Sb2TaVO8 [Cm] by MS0 (remark: doubtful: the cell and its end members may not have kept one structure) -> energy of mixing from SbVO4 and SbTaO4 in the Cmc21 structure 7.827 meV/atom